Simulation summary

- a-SiO<sub>2</sub> with an areal fluorine density of 4.1×10¹⁴ cm⁻², etch step (*O)2SiF2 + F(g) → (*O)SiF3 + *O• (F• breaking the Si-O back bond, from the Si side; once the site has reacted with 1 HF), Si site with initial d(Si–F) = 1.56, 1.57 Å and d(Si–O) = 1.60, 1.60 Å, 1.45 nm² supercell: HSE06-D3(BJ)//r2SCAN+rVV10 (remark: not checked against measurements; one patch of a glass that a learned potential made; one site of one small amorphous model; the surface is metastable, as it has a lower form) E<sub>ads</sub> before reaction (negative = bound) -0.10 eV, reaction energy with the separated reactants as the zero of energy -0.83 eV